crystal	symmetry	theory	formation energy from the elements [eV/atom]
InAlN2	P3m1	DFT (PBE)	-0.53